Calculated properties

r2SCAN molecular dynamics gives one impact of a neutral 25 eV Ar atom on GaN(0001) surface with Cl at three-quarter coverage with respect to the top Ga layer (at normal incidence, aiming point 0.1 Å from the highest-lying atom (Cl), impact line 0.13 Å from Cl 2.1 Å higher than the top and 0.40 Å from Ga at the top, slab temperature 0 K) (remark: the total energy wasn't well conserved; one trajectory, not a mean) a greatest recoil energy of any of the slab's N atoms of 1.47 eV, a greatest recoil energy of any of the slab's Ga atoms of 14.90 eV and a greatest recoil energy of any of the slab's Cl atoms of 10.25 eV.